LaAuGe (10-12) (P63mc) (terminated by a half layer of Au over Ge and 2 La and, on the other side, terminated by a half layer of Au over Ge) was studied in r²SCAN, where its mean surface energy equals 1.06 J/m² and its mean tensile surface stress averaged over directions equals 0.6 N/m.
The (110) surface of half-Heusler MnNiSb (F-43m) (ending in MnNiSb over MnNiSb) was studied in r²SCAN, where its moment within spheres of topmost atoms (Mn) equals 4.03 μB.
The complex formed by a C atom occupying an O lattice site and a C atom occupying an O lattice site in α-aluminium oxide was studied in HSE (remark: a level of C_O–C_O may be missing), where its metastable transition level above valence band (+3/+2) equals 0.72 eV, its metastable transition level below conduction band (+3/+2) equals 7.39 eV, its metastable transition level above valence band (-2/-3) equals 6.26 eV and its metastable transition level below conduction band (-2/-3) equals 1.84 eV.
Within HSE, N_i migration in α-quartz germanium oxide (q=+3) is found to have a migration barrier (along [0 0 1]) of 0.97 eV.
Within HSE, interstitial As in Rb2Mg5As4 (Cmcm) is found to have a transition level above valence band (+1/0) of 0.71 eV, a transition level below conduction band (+1/0) of 1.40 eV, a transition level above valence band (0/-1) of 1.04 eV and a transition level below conduction band (0/-1) of 1.06 eV.
Within r²SCAN, SrIr2P2 (10-10) (P3221) (terminated by P over Sr) is found to have a work function of 3.26 eV.
Li3Ga2 (10-11) (R-3m) (terminated by Li over Ga, Li and Ga) was studied in r²SCAN, where its tensile surface stress averaged over directions equals 1.1 N/m.
A neutral Ni vacancy in barium nickel tetrafluoride (BaNiF4) (Cmc21) (Ni-rich) was studied in r²SCAN+U, where its defect formation energy equals 6.18 eV.
Within r²SCAN, a neutral Rh vacancy in Sr3Rh4Sn13 (Pm-3n) (Rh-rich) is found to have a defect formation energy of 2.34 eV.
Within r²SCAN+rVV10, Al as a dilute alloying solute in yttrium hypocarbide electride (remark: it replaces Y; with a chemical potential of -0.33 eV for the replaced atom) is found to have a heat of solution from its element of 0.45 eV.
A C atom occupying an As lattice site in Ca3In2As4 (Pnnm) (site 4g at 0.26 0.57 0, in the growth that favours it most) was studied in r²SCAN+rVV10 with HSE06 band edges, where its formation energy with Fermi level in mid gap equals 2.76 eV.
Within r²SCAN+rVV10, PaOIBr (R3m) is found to have an energy of formation of -2.38 eV per atom.
Within r²SCAN+rVV10 with HSE06 band edges, O vacancy in C12H10CdN2O8 (P2/c) (site 4g at 0.25 0.05 0.2, in equilibrium with the phases into which the crystal would decompose) (remark: Its formation energy is below zero at every Fermi level, so either the crystal takes up this defect in bulk, or a competing phase that would limit it isn't listed) is found to have a formation energy with Fermi level at valence band top (charge 0) of -1.61 eV.
Within r²SCAN, a neutral Ga vacancy in Sc3MnGa3Ge2 (P-62m) (Ga-rich) (remark: ends as Mn on Ga's site beside a vacancy of Mn) is found to have a defect formation energy of 0.88 eV.
Within r²SCAN, a neutral S vacancy in CaAl2S4 (Fddd) (site 32h at 0.0 0.34 0.5, S-rich) is found to have a defect formation energy of 3.45 eV.
Within HSE, the complex formed by a B atom occupying a Be lattice site and a Be vacancy in wurtzite beryllium monoxide (P63mc) (remark: some electrons of B_Be–v_Be(-5) may be the host's own; B_Be–v_Be(-5) may not be converged) is found to have a metastable transition level above valence band (-4/-5) of 9.08 eV and a metastable transition level below conduction band (-4/-5) of 0.49 eV.